When InSn2S4 (Cmmm) is calculated with r²SCAN, the field gradient Vzz (In) is 4.16 ×10²¹ V/m², the field gradient's asymmetry (In) is 0.55, the quadrupole coupling size (In) is 77.6 MHz, the highest NQR line (In) is 12.6 MHz, the field gradient Vzz (Sn) is -4.87 ×10²¹ V/m² and the field gradient's asymmetry (Sn) is 0.07.

When C18H24O2 (P-1) is calculated with r2SCAN+rVV10, the field gradient Vzz (O) is 16.8 ×10²¹ V/m², the field gradient's asymmetry (O) is 0.65, the quadrupole coupling size (O) is 10.4 MHz and the highest NQR line (O) is 2.91 MHz.

When pyrochlore O7Sc2Si2 (#227) is calculated with r²SCAN, the field gradient Vzz (Sc) is -6.27 ×10²¹ V/m², the field gradient's asymmetry (Sc) is 0.00, the quadrupole coupling size (Sc) is 33.3 MHz, the highest NQR line (Sc) is 7.14 MHz, the field gradient Vzz (Si) is 0.29 ×10²¹ V/m² and the field gradient's asymmetry (Si) is 0.00.

We ran r²SCAN on Ca3Cu2O5 (Immm) and found that its field gradient Vzz (Cu) is 0.99 ×10²¹ V/m², its field gradient's asymmetry (Cu) is 0.01, its quadrupole coupling size (Cu) is 5.29 MHz and its highest NQR line (Cu) is 2.65 MHz.

When YMg4Ag (P-62m) is calculated with r²SCAN, the field gradient Vzz (Y) is 1.97 ×10²¹ V/m² and the field gradient's asymmetry (Y) is 0.10.

We ran r2SCAN+rVV10 on C8H11FeO5 (P21/m) and found that its field gradient Vzz (Fe) is -4.65 ×10²¹ V/m² and its field gradient's asymmetry (Fe) is 0.81.

We ran r2SCAN+rVV10 on (NO)(BrOF4) (Pnma) and found that its field gradient Vzz (N) is -13.7 ×10²¹ V/m², its field gradient's asymmetry (N) is 0.01, its quadrupole coupling size (N) is 6.75 MHz, its highest NQR line (N) is 5.08 MHz, its field gradient Vzz (Br) is -48.2 ×10²¹ V/m² and its field gradient's asymmetry (Br) is 0.02.

We ran r2SCAN+rVV10 on Cl2I5Rb3Sn2 (#139) and found that its field gradient Vzz (Sn) is -1.18 ×10²¹ V/m², its field gradient's asymmetry (Sn) is 0.00, its field gradient Vzz (Cl) is 8.18 ×10²¹ V/m², its field gradient's asymmetry (Cl) is 0.00, its quadrupole coupling size (Cl) is 16.2 MHz and its highest NQR line (Cl) is 8.08 MHz.